Pd3InC (space group Pm-3m) / r2SCAN (remark: without LO-TO splitting) / highest phonon wavenumber at q = 0 (without LO–TO splitting) 408 cm^-1
ordered CuGa0.5In1.5 (space group P-4m2) / MACE-MPA-0 (machine-learned potential) (remark: without LO-TO splitting) / highest phonon wavenumber at q = 0 (without LO–TO splitting) 160 cm^-1
La2ZrScGe2 (space group Immm), at 2 GPa / PBEsol (remark: without LO-TO splitting) / highest phonon wavenumber at q = 0 (without LO–TO splitting) 248 cm^-1
PtNi2Ge3 (space group P4/mmm) / HSEsol (remark: without LO-TO splitting) / highest phonon wavenumber at q = 0 (without LO–TO splitting) 204 cm^-1
V4GaGe (space group P4/mmm), +1% biaxial strain in the (001) plane / r2SCAN (remark: without LO-TO splitting) / highest phonon wavenumber at q = 0 (without LO–TO splitting) 331 cm^-1
InYTe2 (space group R3m) / PBEsol (remark: without LO-TO splitting) / highest phonon wavenumber at q = 0 (without LO–TO splitting) 179 cm^-1
Ir5Pt3 (space group P4/mmm), 2.5 GPa / HSE06 (remark: without LO-TO splitting) / highest phonon wavenumber at q = 0 (without LO–TO splitting) 208 cm^-1
ZnTl2Se4 (space group I-42m) / PET-MAD-S 1.6 (machine-learned potential) (remark: without LO-TO splitting) / highest phonon wavenumber at q = 0 (without LO–TO splitting) 201 cm^-1
Ir6Zn3Al2Ga (space group Immm) / SevenNet-l3i5 (machine-learned potential) (remark: without LO-TO splitting) / highest phonon wavenumber at q = 0 (without LO–TO splitting) 309 cm^-1
Ta2FeCoPt4 (space group Cmmm), in the unit cell of Ta2FeCoNi4 / PET-OMat-S (machine-learned potential) (remark: without LO-TO splitting) / highest phonon wavenumber at q = 0 (without LO–TO splitting) 323 cm^-1
PtNi2Si4 (space group R-3m) / MACE-MPA-0 (machine-learned potential) (remark: without LO-TO splitting) / highest phonon wavenumber at q = 0 (without LO–TO splitting) 356 cm^-1
Tl2PtIBr5 (space group I4mm) / r2SCAN (remark: without LO-TO splitting) / highest phonon wavenumber at q = 0 (without LO–TO splitting) 231 cm^-1
ZrPtNi4 (space group F-43m) / HSE06 (remark: without LO-TO splitting) / highest phonon wavenumber at q = 0 (without LO–TO splitting) 373 cm^-1
Ag2CdHfS2Te2 (space group Fmm2) / rev-vdW-DF2 (remark: without LO-TO splitting) / highest phonon wavenumber at q = 0 (without LO–TO splitting) 333 cm^-1
PbSnSeS (space group Pmm2), +2% biaxial strain in the (100) plane / SevenNet-l3i5 (machine-learned potential) (remark: without LO-TO splitting) / highest phonon wavenumber at q = 0 (without LO–TO splitting) 203 cm^-1
AlB3P2Sb2 (space group Cmm2), 12 GPa / HSE06 (remark: without LO-TO splitting) / highest phonon wavenumber at q = 0 (without LO–TO splitting) 708 cm^-1
Cu2SiSe2Te (space group Imm2) / PET-MAD-S 1.6 (machine-learned potential) (remark: without LO-TO splitting) / highest phonon wavenumber at q = 0 (without LO–TO splitting) 407 cm^-1
KFeO6Cl (space group P312) / MACE-MPA-0 (machine-learned potential) (remark: without LO-TO splitting) / highest phonon wavenumber at q = 0 (without LO–TO splitting) 628 cm^-1
BaSr2CaSe4 (space group Cmmm), biaxially strained by -0.75% in the (010) plane / PBEsol (remark: without LO-TO splitting) / highest phonon wavenumber at q = 0 (without LO–TO splitting) 203 cm^-1
K2ZnSe2 (space group Ibam) / PET-OMAD-S (machine-learned potential) (remark: without LO-TO splitting) / highest phonon wavenumber at q = 0 (without LO–TO splitting) 223 cm^-1
BaCaF4 (space group I41/amd) / LDA (remark: without LO-TO splitting) / highest phonon wavenumber at q = 0 (without LO–TO splitting) 387 cm^-1
Y2ZnIn (space group Fm-3m), biaxially strained by +1% in the (110) plane / PBEsol (remark: without LO-TO splitting) / highest phonon wavenumber at q = 0 (without LO–TO splitting) 156 cm^-1
ordered AlP0.2Sb0.8 (space group I-4), biaxially strained by -2.4% in the (001) plane / r2SCAN (remark: without LO-TO splitting) / highest phonon wavenumber at q = 0 (without LO–TO splitting) 408 cm^-1
SnSe2 (space group I4/mcm) / LDA (remark: without LO-TO splitting) / highest phonon wavenumber at q = 0 (without LO–TO splitting) 240 cm^-1